First-principles data

Compound, Case, Functional, Remark, Result
fluorinated m-HfO₂(-111) slab with 18.3 F atoms per nm² of surface, "surface Hf atom (bonded to 3 O and 3 F, and to N of the adsorbate; 2.2 Å below the adsorbate-free surface's top heavy atom) beside intact adsorbed aniline, coverage 0.76 per nm²", PBEsol ΔSCF on r²SCAN+rVV10 geometries, "its lab check passed, but had no case like this; the surface is metastable, as it has a lower form; a bond of the surface opens; less sure, as electrons probably drifted into a level that the hole pulls down; less sure for a transition metal in a compound", Hf 4f7/2 binding energy shift relative to the substrate peak 0.59 eV
α-cristobalite SiO2(101) with 4.9 single silanols per nm², "Hf atom (in C2H7HfO2S; bonded to 2 O and S, and to 2 O of the surface) of the adsorbed product of the step O-Hf(OMe)3* + H2S → O-Hf(OMe)2(SH)* + MeOH (earlier: Hf(OMe)4 monomer binds at O-H and loses OMe as MeOH), coverage 0.61 per nm²", HSE06 ΔSCF on r²SCAN+rVV10 geometries, not checked against measurements; the product may have lower forms; less sure for a transition metal in a compound, core-level Hf 4f7/2 binding-energy shift (relative to Hf bonded to 4 O in gaseous Hf(OMe)4) 0.67 eV